elemental silicon (Si), interstitial Mg, lowest-energy configuration for each charge state by r2SCAN → charge-state +1 relaxation volume, Fermi level pinned to the valence band edge 12.3 Å3, relaxation volume at charge +1, Fermi level at the bottom of the conduction band 9.4 Å3, slope of defect formation energy vs. (001) biaxial tensile strain, charge state +1, Fermi level at VBM -94 meV/%, ∂E$_{form}$/∂ε for [110] uniaxial loading with free lateral relaxation, tensile strain positive, charge +1, Fermi energy at the VBM -44 meV/%
4H-carborundum, pair made of interstitial H and a Cl atom occupying a C lattice site, lowest-energy configuration for each charge state by HSE06 (remark: not checked against measurements) → charge-state +1 relaxation volume, Fermi level pinned to the valence band edge 14.3 Å3, relaxation volume at charge +1, Fermi level at the bottom of the conduction band 14.6 Å3, slope of defect formation energy vs. (001) biaxial tensile strain, charge state +1, Fermi level at VBM -409 meV/%, lowest slope of formation energy vs. tensile strain among defect orientations, uniaxial stress along [100], charge +1, Fermi level at the valence band maximum -165 meV/%, maximum strain derivative of the defect formation energy over orientations, uniaxial tension along [100], charge state +1, Fermi level at the VBM -155 meV/%
ferroelectric orthorhombic hafnium(IV) oxide, Ta atom occupying a Hf lattice site, lowest-energy configuration for each charge state by DD-r²SCAN (remark: not checked against measurements) → charge-state +1 relaxation volume, Fermi level pinned to the valence band edge -3.6 Å3, relaxation volume at charge +1, Fermi level at the bottom of the conduction band -1.8 Å3, slope of defect formation energy vs. (001) biaxial tensile strain, charge state +1, Fermi level at VBM 65 meV/%, ∂E$_{form}$/∂ε for [100] uniaxial loading with free lateral relaxation, tensile strain positive, charge +1, Fermi energy at the VBM -8 meV/%
indium gallium zinc oxide (InGaZnO$_4$) [P2/m], Fe atom occupying a Ga lattice site, cation-ordered structure, lowest-energy configuration for each charge state by r2SCAN (remark: not checked against measurements) → relaxation volume ΔV$_{rel}$ of the 0 charge state 1.4 Å3